Simulation summary

Formula; Case; Method; Remark; C 1s XPS chemical shift vs. gas-phase Hhfac (reference C bound to 3 F and C, heavy-neighbor distances 1.34, 1.34, 1.34 and 1.52 Å) [eV]; Initial-state part of the C 1s shift (relative to C bonded to 3 F and C in gaseous Hhfac, 1.34, 1.34, 1.34 and 1.52 Å from its heavy neighbours) [eV]; Final-state (screening) part of the C 1s shift (relative to C bonded to 3 F and C in gaseous Hhfac, 1.34, 1.34, 1.34 and 1.52 Å from its heavy neighbours) [eV]
hydroxylated monoclinic HfO2(001), with 7.6 bridging OH per nm²; "C atom (bonded to 3 F and C; C-F 1.33 to 1.37 Å, C-C 1.53 Å) of intact adsorbed hexafluoroacetylacetone (enol), coverage 0.95 per nm²"; r²SCAN ΔSCF on r²SCAN+rVV10 geometries; "not checked against measurements; at best metastable, as a reacted form is lower"; -1.87; -0.70; -1.17